{"formula": "beta-gallium oxide", "sg": "#12", "case": "S dopant on an O site, Wyckoff position 4i, 3-fold coordinated by Ga, average bond length 1.91 Å", "xc": "G₀W₀@r2SCAN + r2SCAN relaxation energies", "remark": "the host's gap may be too narrow; not converged with the cell's size; not checked against measurements", "(2+/0) thermodynamic transition level above the valence band edge [eV]": 1.66}
{"formula": "Cu-for-Te substitution in a freestanding 2H-phase MoTe2 monolayer", "xc": "r2SCAN+rVV10 + SOC", "remark": "such values missed their lab check", "(1+/0) thermodynamic transition level above the valence band edge [eV]": 0.07, "(1+/0) thermodynamic transition level below the conduction band edge [eV]": 0.97, "(+1/0) charge transition level relative to the vacuum level [eV]": -4.88, "(0/1-) thermodynamic transition level above the valence band edge [eV]": 0.72, "(0/1-) thermodynamic transition level below the conduction band edge [eV]": 0.32, "(0/-1) charge transition level relative to the vacuum level [eV]": -4.23}
{"formula": "monoclinic hafnium oxide", "case": "pair made of a N dopant on an O site and interstitial H, O site type: 3 × Hf at mean 2.08 Å, spin polarization 0 μB at q = +2 and 1 μB at q = +1", "xc": "DD-r2SCAN", "remark": "one charge is never the lowest (negative U)", "(2+/1+) thermodynamic transition level above the valence band edge [eV]": 2.23, "(2+/1+) thermodynamic transition level below the conduction band edge [eV]": 4.35}
{"formula": "bixbyite In2O3", "sg": "Ia-3", "case": "interstitial N, in its lowest form at each charge", "xc": "DD-r2SCAN", "remark": "not checked against measurements", "(3+/2+) thermodynamic transition level above the valence band edge [eV]": 1.20, "∂(ε(+3/+2) − E_VBM)/∂P [meV/GPa]": -29, "shift per unit pressure of the (+3/+2) trap depth measured from the conduction band edge, EC − ET [meV/GPa]": 65}
{"formula": "low quartz (silica)", "case": "Nb dopant on a Si site", "xc": "DD-RSH-CAM", "remark": "less sure for a partly filled d or f shell; the carriers may be the host's own; the host's gap may be too wide; this method missed its lab check", "(0/2-) thermodynamic transition level above the valence band edge [eV]": 9.10, "(0/2-) thermodynamic transition level below the conduction band edge [eV]": 1.82}
{"formula": "ceria (CeO2)", "sg": "Fm-3m", "case": "interstitial Cr", "xc": "G₀W₀@r2SCAN + r2SCAN relaxation energies", "remark": "a lower state may be missing; less sure for a partly filled d or f shell; r2SCAN misplaces the host's 4f levels; a charge may not be stable; an unsure finite-size correction; the host's gap may be too narrow; not converged with the cell's size; not checked against measurements", "(6+/5+) thermodynamic transition level above the valence band edge [eV]": -0.24}
{"formula": "alpha-silicon nitride", "case": "Sb dopant on a Si site, Wyckoff position 6c, coordinated by 4 N at an average distance of 1.74 Å", "xc": "HSE06", "remark": "a charge may not be stable; the carriers may be the host's own; the host's gap may be too narrow; this method missed its lab check", "(2-/3-) thermodynamic transition level above the valence band edge [eV]": 5.49, "(2-/3-) thermodynamic transition level below the conduction band edge [eV]": 0.64, "(3-/4-) thermodynamic transition level above the valence band edge [eV]": 5.70, "(3-/4-) thermodynamic transition level below the conduction band edge [eV]": 0.43}
{"formula": "2H-molybdenum diselenide", "case": "Na dopant on a Mo site", "xc": "DD-RSH-CAM", "(0/1-) thermodynamic transition level above the valence band edge [eV]": 0.33, "(0/1-) thermodynamic transition level below the conduction band edge [eV]": 1.06, "(1-/2-) thermodynamic transition level above the valence band edge [eV]": 0.88, "(1-/2-) thermodynamic transition level below the conduction band edge [eV]": 0.51}
{"formula": "monoclinic zirconia", "sg": "#14", "case": "interstitial Cr", "xc": "r2SCAN with HSE06 band edges", "remark": "a lower state may be missing; less sure for a partly filled d or f shell; a charge may not be stable; the host's gap may be too narrow", "(1+/0) thermodynamic transition level above the valence band edge [eV]": 4.64, "(1+/0) thermodynamic transition level below the conduction band edge [eV]": 0.56, "(0/1-) thermodynamic transition level above the valence band edge [eV]": 4.83, "(0/1-) thermodynamic transition level below the conduction band edge [eV]": 0.38}
{"formula": "zinc-blende GeSi", "case": "Sr dopant on a Si site", "xc": "G₀W₀@r2SCAN + r2SCAN relaxation energies", "remark": "not converged with the cell's size; not checked against measurements", "(1+/0) thermodynamic transition level above the valence band edge [eV]": 0.30, "(0/1-) thermodynamic transition level above the valence band edge [eV]": 0.78}
{"formula": "4H-silicon carbide", "case": "Au dopant on a C site, site 2b, first coordination shell 4 × Si, average site–Si distance 1.88 Å", "xc": "G₀W₀@r2SCAN + r2SCAN relaxation energies", "remark": "spin-orbit coupling matters here, and is left out; less sure for a partly filled d or f shell; the host's gap may be too narrow; a doubtful quasiparticle; not converged with the cell's size; not checked against measurements", "(0/1-) thermodynamic transition level above the valence band edge [eV]": 3.05}
{"formula": "N occupying the oxygen site in amorphous 1:4:1 In-Ga-Zn oxide", "case": "O site originally coordinated by three Ga atoms at 1.80, 1.81 and 2.03 Å", "xc": "HSE06", "remark": "a learned potential made the glass; not checked against measurements, and a related check on crystals missed; one site in one model; includes a lasting rearrangement of the glass", "(1+/1-) thermodynamic transition level above the valence band edge [eV]": 2.20}